Simulation summary

r2SCAN+SOC gives ordered Sr0.5Ca0.5Ge2 in F-43m a valence-band spin splitting of 34 meV, a valence-band spin-splitting coefficient α of 1.9 eV Å, a spin splitting of the conduction band of 7 meV and a conduction-band spin-splitting coefficient α of 0.59 eV Å.
r2SCAN+rVV10 predicts that SrInSnH in P3m1 has an effective hole mass parallel to the ab plane of 0.13 m₀ and an effective mass of holes in the c direction of 0.72 m₀.
r²SCAN predicts that La2RhCuGe2 in P-6m2 has a plasma frequency of 3.73 eV, an RMS Fermi velocity of 3.82 ×10⁵ m/s, a figure of merit ρ0λ of 15.3 ×10⁻¹⁶ Ω m², a ħω_p,min of 2.01 eV, a maximum Drude plasma frequency of 4.34 eV and a ρλ along the most favorable axis of 12.5 ×10⁻¹⁶ Ω m².
r²SCAN predicts that MnRhAs2 in Pmn21 has a Fermi-level DOS projected onto Mn 3d orbitals (per eV per Mn atom) of 0.34, a Fermi-level DOS projected onto Rh 4d orbitals (per eV per Rh atom) of 0.47, a Fermi-level DOS projected onto As 4s orbitals (per eV per As atom) of 0.051 and a Fermi-level DOS projected onto As 4p orbitals (per eV per As atom) of 0.27.